crystal	space group	case	method	remark	Fermi-contact hyperfine coupling a for silicon-29 [MHz]	anisotropic ²⁹Si hyperfine constant b (A∥ = a + 2b) [MHz]
Si	-	manganese substitutional (MnSi), charge +1, spin 1, about Td symmetry, nucleus: Si with 4 Si at 2.35 to 2.36 Å, 3.88 Å from the atom with the most spin, mean of 12 alike	r2SCAN on HSE06 geometries	may be spin-contaminated; the isotropic part lacks core polarization	-5.23	0.45
α-quartz SiO2	P3221	Al on Si's site next to Al on Si's site, charge -1, spin 1/2, about C1 symmetry, nucleus: Si with 4 O at 1.58 to 1.62 Å, 3.92 Å from the atom with the most spin	PBEsol on HSE06 geometries	the isotropic part lacks core polarization	4.00	-0.51
sinoite (Si2N2O)	-	oxygen-vacancy pair (ON–VSi), charge 0, spin 1/2, about C1 symmetry, nucleus: Si with 2 O at 1.66 to 1.78 Å and 3 N at 1.81 to 1.94 Å, part of the defect, 1.93 Å from the atom with the most spin	r2SCAN on HSE06 geometries	the isotropic part lacks core polarization	13.2	-0.92
4H-SiC	P6_3mc	nickel in an interstitial position (Ni_i), 4H polytype, charge +2, spin 1, about C3v symmetry, nucleus: Si with 4 C at 1.87 to 1.93 Å, 3.78 Å from the atom with the most spin, mean of 3 alike	DD-PBE0 on HSE06 geometries	the isotropic part lacks core polarization	-5.27	-1.06
β-Si3N4	P6_3/m	aluminum-hydrogen pair (Al_Si–H_i), charge -1, spin 1/2, about Cs symmetry, nucleus: Si with 4 N at 1.73 to 1.74 Å, 2.74 Å from the atom with the most spin	HSE06	this charge is never the stable one; the isotropic part lacks core polarization	-2.11	-0.48